DFT results

r2SCAN on r2SCAN+rVV10 geometries gives a C atom (in C8H10O2Ru; bonded to 3 H and C; one of 2 alike) of reacted tricarbonyl(2,3-dimethylbutadiene)ruthenium (split into C8H10O2Ru (on Al and Ru) and CO (on Ru)) on bare RuAl(110) (coverage 1.00 per nm²) (remark: other products may be lower) a Bader atomic charge q(C) in the electronic ground state of 0.02 e and a full span of initial-state C 1s XPS shifts within the set of like atoms (highest − lowest) of 0.12 eV.
HSE06-D3//r2SCAN+rVV10 predicts that EtOH adsorbed on bare β-Si3N4(0001) (coverage 0.67 per nm², reacted: split into C2H5O (on Si) and H (on N), 1 O-H bond opened) (remark: not checked against measurements; the surface is metastable, as it has a lower form; other products may be lower) has a ΔE_ads, reactive, from the gas phase (exothermic < 0) of -4.03 eV.
r2SCAN on r2SCAN+rVV10 geometries gives a Si atom (bonded to 2 H and 2 N, and to 2 Ni of the surface) of intact adsorbed SiH2(NMe2)2 on clean NiAl(110) (adsorbate coverage of 1.08 per nm²) a Bader atomic charge q(Si) in the electronic ground state of 2.22 e, an atoms-in-molecules (AIM) charge on Si with the core vacancy present and its charge counted of 1.31 e and a core-hole-induced increase in the adsorbate's Bader electron count (overestimates CT) of 1.06.
PBE0-D3(BJ) gives the gas-phase reaction GeMe3(CF3) → GeMe2(CF3) + Me an initial-state Ge-C bond length for the ligand that is lost of 1.941 Å, a Wiberg-Mayer bond order to the leaving group (total) of 0.93, an inverse compliance constant of the breaking bond of 266 N/m, a Q_Bader(L), L = leaving ligand, reactant geometry of -0.36 e and an unrelaxed electronic dissociation energy of 381 kJ/mol.
r2SCAN+rVV10 gives a 2-atom Cu cluster on fluorinated α-Al2O3(0001), with 15.3 bridging F per nm² (lowest flat-lying form) a d_min(Cu-Cu) in the cluster of 2.18 Å, a shortest distance to a surface F atom of 3.08 Å, a net atomic charge summed over the cluster, Bader method of 0.06 e, a cluster-projected net spin moment, Hirshfeld scheme of 0.0 Bohr magnetons and a metal–support adhesion energy of the whole cluster, with the free cluster held in its adsorbed shape (positive if bound) of 0.23 eV.
B3LYP-D4/C-PCM with 12 explicit outer waters predicts that [MoO3(C6H4NO2)(OH)]2− in water (octahedral, singlet, ligand bound by 1 carboxyl O and 1 ring N; ligand, in any protonation state: picolinate) has an average bond distance between Mo and the carboxyl O of the ligand of 2.237 Å, an average Mo–N(ring) bond length of 2.377 Å, a d_avg(Mo=O) of 1.761 Å, a mean Mo–OH bond distance of 2.053 Å, a count of donated hydrogen bonds to outer-sphere water of 1 and a number of solute–outer water hydrogen bonds with the solute as acceptor of 8.
r2SCAN+rVV10 predicts that the reaction Si-O + HBr → Si-Br + H-O of one molecule with one Si-O bond in carbon-doped oxide (SiCOH) with one CH3 per Si (amorphous Si22C22O33H66 model) (attack on Si bonded to 3 O and 1 C, cleaving one typical 1.63 Å bond to O that bridges 2 Si at 148°) (remark: not checked against measurements; the glass is a bond-switching model) has a ΔE(free molecule + empty glass → pre-reaction complex) of -0.25 eV.
hybrid DFT (HSE06) predicts that Pd on Mg's site in MgO (Fm-3m) has an emission FWHM at 300 K for hole capture in charge state -1 of 0.78 eV.
r2SCAN+rVV10 with PBEsol's Born charges and ε∞ predicts that a (111) SrTiO3/BaTiO3 perovskite SL (alternating 1 and 3 cation layers, zero-stress cell, space group R3m, pseudocubic axes a ≤ b ≤ c, single domain, 0 K, constant strain) (remark: this method missed its lab check; functionals disagree over twofold along one direction; the cell is polar, so this may be a frozen ferroelectric's response; omits the quantum motion that keeps real SrTiO3 non-polar) has a Tr(ε_static)/3 of 71.3, an ε_⊥(ω = 0) normal to the layers of 40.1, an a-axis static dielectric constant of 71.1, a static permittivity ε_b of 71.1 and a static dielectric constant along c of 71.8.
LAK with a full core hole on r2SCAN geometries predicts that an O atom (neighbours In at 2.07 Å (which has 5 O), In at 2.12 Å (5 O), In at 2.16 Å (5 O); 2.6 Å from the defect) at an O vacancy (charge +2; the missing O was bonded to 3 In and 1 Zn; nearest metals Zn at 2.3 Å, In at 2.3 Å, In at 2.4 Å, In at 2.7 Å and Zn at 3.1 Å) in amorphous In-Ga-Zn-O (In:Ga:Zn = 10:1:1) (spectral broadening 1 eV, measured ZnO peak used as the energy calibration standard) (remark: not checked against measurements; a learned potential made the glass) has an O K-edge XAS peak cross-section (1st of 2 peaks) of 1.10 Mb and a maximum cross-section σ_max of O K-edge absorption peak 2 of 2 of 0.64 Mb.
PBE0-D3(BJ)//ωB97X-D3(BJ) gives the gas-phase ion-pair formation e⁻ + SiMe3(vinyl) → SiMe3⁺ + C2H3⁻ + e⁻ (remark: not checked against measurements) a reaction threshold energy from thermochemistry at 0 K of 9.83 eV.
r2SCAN on HSE06 geometries predicts that Au in an interstitial position (Au(i)) in m-hafnium dioxide (charge +2, spin 1/2, about Ci symmetry, nucleus: Au with 4 O at 2.09 to 2.10 Å and 2 Hf at 2.61 Å, part of the defect and with the most spin) (remark: this charge is never the stable one) has a Voronoi atomic spin population ρ of 0.434 electrons.